{"compound": "elemental silver (Ag)", "space_group": "R-3m", "method": "LDA (VWN)", "density of states within about 0.2 eV of the Fermi energy [states/eV per atom]": 0.284, "avg. Fermi velocity vF [10⁵ m/s]": 12.98}
{"compound": "intermetallic BaAl4", "space_group": "I4/mmm", "method": "DFT (PBE)", "density of states within about 0.2 eV of the Fermi energy [states/eV per atom]": 0.267}
{"compound": "intermetallic Fe2Co5", "space_group": "I4/mmm", "system": "-1.5% isotropic strain within the (001) plane", "method": "DFT (LDA)", "remark": "doubtful", "density of states within about 0.2 eV of the Fermi energy [states/eV per atom]": 1.516, "spin polarization near the Fermi level [%]": -10.13, "maximum local spin moment [Bohr magnetons]": 1.247, "strain energy [meV/atom]": 6.252, "mean biaxial stress (tension positive) [GPa]": -7.243}
{"compound": "titanium rhenium selenide TiReSe4", "space_group": "P-6m2", "method": "DFT (LDA)", "density of states within about 0.2 eV of the Fermi energy [states/eV per atom]": 0.752, "maximum local spin moment [Bohr magnetons]": 0.000}
{"compound": "lanthanum palladium germanide LaPd2Ge2", "space_group": "I4/mmm", "system": "uniaxial [001] strain of -3%", "method": "revTPSS", "density of states within about 0.2 eV of the Fermi energy [states/eV per atom]": 0.504}
{"compound": "intermetallic ZrNbNi2", "space_group": "Pm", "method": "DFT (LDA)", "density of states within about 0.2 eV of the Fermi energy [states/eV per atom]": 1.103, "avg. Fermi velocity vF [10⁵ m/s]": 1.882}
{"compound": "ordered Hf0.5Ti0.5Si2", "space_group": "F222", "method": "optB86b-vdW", "density of states within about 0.2 eV of the Fermi energy [states/eV per atom]": 0.345}
{"compound": "ordered GeS0.5Se1.5", "space_group": "P3m1", "method": "PBE+D3(BJ)", "density of states within about 0.2 eV of the Fermi energy [states/eV per atom]": 0.216}
{"compound": "ordered NbS1.5Se0.5", "system": "2D sheet", "method": "WC", "density of states within about 0.2 eV of the Fermi energy [states/eV per atom]": 0.799}
{"compound": "ordered Sn0.5Ge0.4Si0.1", "space_group": "R3m", "method": "r2SCAN+rVV10", "density of states within about 0.2 eV of the Fermi energy [states/eV per atom]": 0.131}
{"compound": "RuMoCN", "space_group": "P-6m2", "method": "DFT (PBE)", "density of states within about 0.2 eV of the Fermi energy [states/eV per atom]": 0.689}
{"compound": "manganese cobalt nickel germanide Mn2CoNiGe2", "space_group": "P-6m2", "system": "-0.5% isotropic strain within the (0001) plane", "method": "DFT (PBEsol)", "density of states within about 0.2 eV of the Fermi energy [states/eV per atom]": 0.778, "spin polarization near the Fermi level [%]": -17.26, "maximum local spin moment [Bohr magnetons]": 2.443, "strain energy [meV/atom]": 0.984, "mean biaxial stress (tension positive) [GPa]": -2.194}
{"compound": "NiAs-type molybdenum mononitride", "system": "ε_biax = +1.5% in the (0001) plane, all other strains zero", "method": "DFT (PBE)", "density of states within about 0.2 eV of the Fermi energy [states/eV per atom]": 0.501, "avg. Fermi velocity vF [10⁵ m/s]": 6.628, "strain energy [meV/atom]": 10.08, "mean biaxial stress (tension positive) [GPa]": 10.80}
{"compound": "intermetallic Cu2NiIn", "space_group": "F-43m", "system": "pressure: 10 GPa", "method": "DFT (PBE)", "density of states within about 0.2 eV of the Fermi energy [states/eV per atom]": 0.403, "avg. Fermi velocity vF [10⁵ m/s]": 8.502}
{"compound": "Nb2O3Se", "space_group": "P3m1", "system": "+1.5% isotropic strain within the (0001) plane", "method": "DFT (r2SCAN)", "density of states within about 0.2 eV of the Fermi energy [states/eV per atom]": 0.983}
{"compound": "intermetallic AgCoSn", "space_group": "I4/mmm", "method": "DFT (r2SCAN)", "density of states within about 0.2 eV of the Fermi energy [states/eV per atom]": 0.412, "spin polarization near the Fermi level [%]": -24.48, "maximum local spin moment [Bohr magnetons]": 1.529}
{"compound": "ordered Zr0.5Ti0.5Si", "space_group": "P-6m2", "method": "DFT (LDA)", "density of states within about 0.2 eV of the Fermi energy [states/eV per atom]": 0.211}
{"compound": "In4NPSb2", "space_group": "R3m", "system": "pressure: 1 GPa", "method": "DFT (r2SCAN)", "density of states within about 0.2 eV of the Fermi energy [states/eV per atom]": 0.143}
{"compound": "WTiSi2", "space_group": "Imm2", "method": "DFT (PBE)", "density of states within about 0.2 eV of the Fermi energy [states/eV per atom]": 0.357, "avg. Fermi velocity vF [10⁵ m/s]": 5.333}
{"compound": "GaInNAs", "space_group": "R3m", "system": "pressure: 4 GPa", "method": "optB88-vdW", "density of states within about 0.2 eV of the Fermi energy [states/eV per atom]": 0.242}
{"compound": "D022 TaGa3", "method": "PBE+SOC", "density of states within about 0.2 eV of the Fermi energy [states/eV per atom]": 0.181, "avg. Fermi velocity vF [10⁵ m/s]": 3.483}
{"compound": "BaSnO2S", "space_group": "P4/mmm", "system": "pressure: 4 GPa", "method": "DFT (r2SCAN)", "remark": "doubtful", "density of states within about 0.2 eV of the Fermi energy [states/eV per atom]": 0.043}
{"compound": "Ti3MoSi3Ge", "space_group": "Pmm2", "system": "+0.8% biaxial strain in the (100) plane", "method": "DFT (r2SCAN)", "density of states within about 0.2 eV of the Fermi energy [states/eV per atom]": 0.510, "strain energy [meV/atom]": 1.235, "mean biaxial stress (tension positive) [GPa]": 1.687}
{"compound": "ruthenium scandium aluminum oxide RuScAl2O6", "space_group": "R3", "method": "DFT (PBEsol)", "density of states within about 0.2 eV of the Fermi energy [states/eV per atom]": 0.546, "spin polarization near the Fermi level [%]": -99.48, "maximum local spin moment [Bohr magnetons]": 0.591}
{"compound": "zirconium titanium niobium nitride Zr2Ti2NbN5", "space_group": "Immm", "system": "pressure: 16 GPa", "method": "DFT (PBE)", "density of states within about 0.2 eV of the Fermi energy [states/eV per atom]": 0.379}
{"compound": "Ti4C3N", "space_group": "R-3m", "system": "-1.2% biaxial strain in the (0001) plane", "method": "DFT (PBEsol)", "density of states within about 0.2 eV of the Fermi energy [states/eV per atom]": 0.217, "strain energy [meV/atom]": 5.639, "mean biaxial stress (tension positive) [GPa]": -7.619}
{"compound": "intermetallic MnFeCoNi", "space_group": "P2/m", "system": "ε_biax = -2.25% in the (001) plane, all other strains zero", "method": "DFT (PBE)", "density of states within about 0.2 eV of the Fermi energy [states/eV per atom]": 1.524, "avg. Fermi velocity vF [10⁵ m/s]": 2.253, "spin polarization near the Fermi level [%]": 8.23, "maximum local spin moment [Bohr magnetons]": 1.906, "mean biaxial stress (tension positive) [GPa]": -9.154}
{"compound": "ordered WSi0.5Ge1.5", "space_group": "Cm", "method": "revPBE", "density of states within about 0.2 eV of the Fermi energy [states/eV per atom]": 0.499}
{"compound": "lanthanum bismuth aluminum oxide La2BiAlO6", "space_group": "P4/mmm", "method": "DFT (LDA)", "remark": "doubtful", "density of states within about 0.2 eV of the Fermi energy [states/eV per atom]": 0.323}
{"compound": "hafnium zirconium molybdenum nitride Hf2ZrMoN4", "space_group": "P3m1", "method": "DFT (PBE)", "density of states within about 0.2 eV of the Fermi energy [states/eV per atom]": 0.383}
{"compound": "In4NP2Sb", "space_group": "P-4m2", "method": "DFT (r2SCAN)", "remark": "doubtful", "density of states within about 0.2 eV of the Fermi energy [states/eV per atom]": 0.030}
{"compound": "magnesium copper zinc oxide MgCu2ZnO4", "space_group": "Pmmm", "method": "DFT (PBEsol)", "density of states within about 0.2 eV of the Fermi energy [states/eV per atom]": 0.358}